{"compound": "triclinic CaRuO4", "space_group": "No. 2", "system": "at a temperature of 300 K", "method": "DFT-r2SCAN", "frequency at which the normalised accumulated lattice thermal conductivity reaches 50% [1/cm]": 67, "frequency at which the normalised accumulated lattice thermal conductivity reaches 90% [1/cm]": 224}